Calculated properties

At the r2SCAN+rVV10 level, Ag6SbF12 in R-3 shows a formation energy of -1.60 eV/atom.
According to hybrid DFT (HSE06), monoclinic Ba(SCN)Cl in P21/m has a formation energy of -1.19 eV/atom.
At the B3LYP level, Y8CrV7O32 in I-4 shows a formation energy of -3.24 eV/atom.
According to r2SCANh, tetragonal In8Al23BiP32 in P-42m has a formation energy of -0.62 eV/atom.